cubic nickel monoaluminide (Pm-3m, #221), silver atoms randomly occupying aluminum lattice sites, defect-to-lattice-site ratio 2.8:100, corresponding to 6% of the aluminum positions by PBEsol → typical Ag–Ag nearest-neighbor distance 4.54 Å, typical dNN(Ag→Al) 2.78 Å, typical dNN(Ag→Ni) 2.57 Å, typical Al–Al nearest-neighbor distance 2.84 Å, typical dNN(Al→Ni) 2.45 Å, typical Ni–Ni nearest-neighbor distance 2.78 Å